Simulation summary

formula & space group & method & γ$_{surf}$ [J/m2] \\
\hline
BaW$_2$O$_6$(111) slab & No. 12 & r2SCAN+U & 0.53 \\